Computed values

formula  symmetry  functional  result  experiment
HfTiO4  P21  DFT-HSE06  theoretical band gap 4.14 eV  HfTiO4 (orthorhombic, Pbcn): optical gap 3.42 eV (film, annealed, indirect allowed transition, XPS Hf:Ti 0.38:0.62, optical absorption)
VWIr6  P-6m2  DFT-r2SCAN  total magnetic moment per atom 0.00 Bohr magnetons per atom  -
ScC  Pmmn  DFT-PBEsol  volume per atom 12.2 Å³ per atom  -
NSOF₇  P1  BSE on r²SCAN  nitrogen K-edge XANES linear dichroic signal 24.13 Mb; BSE core-exciton binding energy of the first N K-edge peak 9.8 eV  -